| Formula | Case | Method | Remark | Result |
|---|---|---|---|---|
| InGaZnO4 (amorphous) | O atom (bonded to 1 In, 1 Ga and 2 Zn; 2.78 Å from the defect) at an O vacancy holding one H (charge -1; as H on metal; the missing O was bonded to 1 In and 3 Zn; nearest metals In at 1.4 Å, Zn at 2.2 Å, Zn at 2.4 Å, Zn at 3.0 Å and In at 3.2 Å) | HSE06 on r²SCAN geometries | such values missed their lab check; a learned potential made the glass; metals trap two of the electrons, and in HSE06 such forms are almost never as stable as charge +1; includes a lasting rearrangement of the glass | C_Q(¹⁷O) 3.88 MHz |
| amorphous In-Ga-Zn oxide (In:Ga:Zn = 2:1:1) | O atom (bonded to 2 In, 1 Ga and 1 Zn; to 1 In, 1 Ga and 1 Zn without the defect; 2.77 Å from the defect) at an O vacancy (charge +2; the missing O was bonded to 1 In and 2 Ga; nearest metals Ga at 2.3 Å, In at 2.5 Å, Ga at 2.6 Å, In at 3.1 Å and In at 3.6 Å) | r2SCAN | such values missed their lab check; a learned potential made the glass | C_Q(¹⁷O) 2.94 MHz; quadrupolar asymmetry 0.83 |
| amorphous In-Ga-Zn-O (In:Ga:Zn = 1:2:1) | O atom (bonded to 1 In and 2 Ga; 2.77 Å from the defect) at an O vacancy holding one H (charge -1; as H on metal; the missing O was bonded to 1 In and 2 Ga; nearest metals Ga at 1.9 Å, In at 2.5 Å, Ga at 2.7 Å, In at 3.0 Å and In at 3.6 Å) | LAK on r²SCAN geometries | such values missed their lab check; a learned potential made the glass; metals trap two of the electrons, and in HSE06 such forms are almost never as stable as charge +1; includes a lasting rearrangement of the glass | C_Q(¹⁷O) 4.40 MHz |
| amorphous In-Ga-Zn-O (In:Ga:Zn = 5:1:3) | O atom (bonded to 1 In, 1 Ga and 1 Zn; 3.44 Å from the defect) at interstitial H (charge -1; as H on metal; nearest metals Zn at 1.7 Å, Zn at 1.8 Å, Zn at 1.9 Å, In at 3.3 Å and In at 3.3 Å) | HSE06 on r²SCAN geometries | such values missed their lab check; a learned potential made the glass; usually not the lowest form at this charge | C_Q(¹⁷O) 4.96 MHz |
| amorphous In-Ga-Zn-O (In:Ga:Zn = 3:1:1) | O atom (bonded to 2 In and 1 Ga at 1.88 to 2.19 Å), pristine, quenched model 3 | HSE06 on r²SCAN geometries | such values missed their lab check; a learned potential made the glass; the sign means little, as η is near 1 | C_Q(¹⁷O) -3.26 MHz |
| amorphous In2O3 | O atom (neighbours In at 2.04 Å (which has 5 O), In at 2.24 Å (5 O), In at 2.26 Å (6 O), In at 2.29 Å (7 O); 2.7 Å from the defect) at an O vacancy (charge 0; the missing O was bonded to 4 In; nearest metals In at 1.6 Å, In at 1.8 Å, In at 2.4 Å, In at 2.5 Å and In at 3.7 Å) | LAK on r²SCAN geometries | such values missed their lab check; a learned potential made the glass | C_Q(¹⁷O) 3.19 MHz; quadrupolar asymmetry 0.36 |
| amorphous In-Ga-Zn-O (In:Ga:Zn = 4:2:3) | O atom (bonded to 2 In and 2 Zn at 1.91 to 2.28 Å), pristine, quenched model 5 | r2SCAN | such values missed their lab check; a learned potential made the glass | C_Q(¹⁷O) 2.13 MHz; quadrupolar asymmetry 0.56 |
| amorphous In-Ga-Zn oxide (In:Ga:Zn = 10:1:1) | O atom (bonded to 3 In and 1 Zn at 2.04 to 2.26 Å), defect-free, quenched sample 4 | HSE06 on r²SCAN geometries | such values missed their lab check; a learned potential made the glass | C_Q(¹⁷O) 1.86 MHz |
| amorphous indium-gallium oxide (3:1 In:Ga) | O atom (bonded to 2 In and 1 Ga at 1.84 to 2.10 Å), pristine, quenched model 2 | r²SCAN with semicore states | such values missed their lab check; a learned potential made the glass | C_Q(¹⁷O) 5.27 MHz |
| amorphous In-Ga-Zn-O (In:Ga:Zn = 1:3:6) | O atom (bonded to 1 In, 1 Ga and 2 Zn at 1.79 to 2.35 Å), pristine, quenched model 3 | r²SCAN with semicore states | such values missed their lab check; a learned potential made the glass | C_Q(¹⁷O) -3.33 MHz |
| amorphous In-Ga-Zn-O (In:Ga:Zn = 3:1:2) | O atom (bonded to 4 In; 2.85 Å from the defect) at an O vacancy holding one H (charge +1; as H on metal; the missing O was bonded to 2 In, 1 Ga and 1 Zn; nearest metals Zn at 2.0 Å, In at 2.1 Å, Ga at 2.3 Å, In at 2.5 Å and Zn at 3.2 Å) | LAK on r²SCAN geometries | such values missed their lab check; a learned potential made the glass; the sign means little, as η is near 1 | C_Q(¹⁷O) 2.51 MHz |
| amorphous indium-zinc oxide (5:1 In:Zn) | O atom (bonded to 4 In at 2.10 to 2.26 Å), pristine, quenched model 1 | r2SCAN | such values missed their lab check; a learned potential made the glass | C_Q(¹⁷O) -2.60 MHz; quadrupolar asymmetry 0.55 |